Calculated properties

Ag3 Al5 [C2/m, #12] by r2SCAN → colour CIELAB (L*) 90, colour CIELAB (a*) 1, colour CIELAB (b*) 0.00, colour CIELAB (C*) 1
C10H18O4 [P-1, #2] by r2SCAN+rVV10 → energy above hull 116 meV/atom, cohesive energy 4.46 eV/atom, density 1.32 g/cm³
Zr3Nb [Cmcm] by r2SCAN → interband ε2 (3 eV) 19, interband ε2 (5 eV) 8.9
In1 Ru4 Ti3 [R-3m, #166] by r2SCAN → states at the Fermi level 0.61 per eV per atom
Al5 Zn4 [I4/mmm, #139] by r2SCAN → nearest neighbours (Zn–Zn) 2.73 Å, nearest neighbours (Zn–Al) 2.77 Å
Pd4 Sc5 Sn1 [P4/mmm, #123] by r2SCAN → interband ε2 (3 eV) 8.4, interband ε2 (5 eV) 13
Ni2PdTe2 [C2/c] by r2SCAN → unscreened plasma energy of free electrons 4.35 eV, least unscreened plasma energy over polarisations 3.11 eV, lowest plasmon 17.36 eV, plasmonic quality −ε1/ε2 at 633 nm 0.43, sunlight absorbed by an opaque piece 38 %, daylight through a 10 nm film 34 %
Er1 O14 P5 [Pnma, #62] by HSE06 (remark: 4f levels left out) → calculated least direct gap 7.66 eV
Cu4 Hf1 Zn5 [P4/mmm, #123] by r2SCAN (remark: metallic, and in good metals electrons carry most of the heat) → bulk over shear modulus 3.51, longitudinal sound speed 4.37 km/s, transverse sound speed 1.99 km/s, mean sound speed 2.24 km/s, Debye temperature 280 K, minimum lattice thermal conductivity 0.82 W/(m K)
CdTiSiO5 [C2/c] by r2SCAN → electron density of states mass 0.92 m_e, effective density of conduction states at 300 K 2.2e+19 per cm³, distance to the next conduction band 0.34 eV, hole mass 2.5 m_e, hole density of states mass 6.5 m_e, effective density of valence states at 300 K 4.1e+20 per cm³
Cs1 F2 I1 [P63/mmc, #194] by r2SCAN → hole mass (in the ab plane) 3.2 m_e, hole mass (along c) 21 m_e
Ba1 O8 Si1 V2 [P-3, #147] by r2SCAN → elastic constant (C15) 3.2 GPa
Cs2 Ir1 O4 Rb2 [C2/m, #12] by r2SCAN → elastic constant (C11) 45.6 GPa, elastic constant (C12) 22.5 GPa, elastic constant (C13) 15.8 GPa, elastic constant (C22) 72.4 GPa, elastic constant (C23) 12.6 GPa, elastic constant (C33) 54.9 GPa
Pd2 Pt9 Rh1 [P4/mmm, #123] by r2SCAN → mean Bader charge (Rh) 0.33 e, mean Bader charge (Pd) 0.18 e, mean Bader charge (Pt) -0.08 e
TaNi6Cu [P-6m2] by r2SCAN → states at the Fermi level per eV per atom of its element (Ta 5d) 0.17, states at the Fermi level per eV per atom of its element (Ni 3d) 0.73, states at the Fermi level per eV per atom of its element (Cu 3d) 0.20
La3 N1 Se3 [C2/m, #12] by r2SCAN+rVV10 → electron effective mass 1.50 electron masses